{"formula": "V4GaS8", "sg": "F-43m", "xc": "DFT (r2SCAN)", "magnitude of the spin polarization at the Fermi level [%]": 100, "energy of the lowest non-ferromagnetic order relative to the ferromagnetic state [meV per magnetic atom]": 13}